Computed values

Formula  Space group  Method  Remark  Energy of mixing ΔE_mix (reference states: Ga3P2Sb and Ga3N2Sb, both in space group Cm) [meV per atom]
Ga3PNSb  Cm  mBEEF  doubtful: it includes the strain energy of another functional's geometry  162.4